DFT results

Q: What does r2SCAN give for an O atom (bonded to 2 Ga and 1 Zn; 3.81 Å from the defect) at an O vacancy (charge 0; the missing O was bonded to 1 In, 1 Ga and 2 Zn; nearest metals Ga at 1.5 Å, Zn at 1.5 Å, In at 2.2 Å, Zn at 2.5 Å and Zn at 3.6 Å) in a-InGaZnO4 obtained at a quenching rate of 3 K ps⁻¹ (remark: such values missed their lab check; a learned potential made the glass)?
A: The quadrupole coupling C_Q of ¹⁷O is 5.10 MHz and the field-gradient asymmetry η is 0.76.